Computed values

TlPS2Se2 (C2, monoclinic); PET-OMAD-S+D3(BJ) (machine-learned potential) (remark: without LO-TO splitting); top zone-centre optical mode 544 cm⁻¹
Cu4NiCo (P4/mmm, tetragonal); HSE06 (remark: doubtful); enthalpy of formation 0.04 eV atom⁻¹
InCuAuY (Imm2, orthorhombic); PBEsol; mean atomic volume 19.1 Å^3/atom
alpha-gallium oxide; r2SCAN; lowest zone-center optical phonon frequency (negative if imaginary) 159.1 cm⁻¹; directionally averaged lattice thermal conductivity κL at 300 K 15.48 W/(m·K); κL (⊥ c, 300 K) 14.45 W/(m·K); κL,c(300 K) 17.54 W/(m·K); isotopically pure lattice thermal conductivity κ_pure at 300 K, averaged over x, y and z 15.61 W/(m·K); vs experiment: Ga2O3 (β, C2/m): thermal conductivity 21 W/(m K), thermal conductivity 0.2 W/(cm K)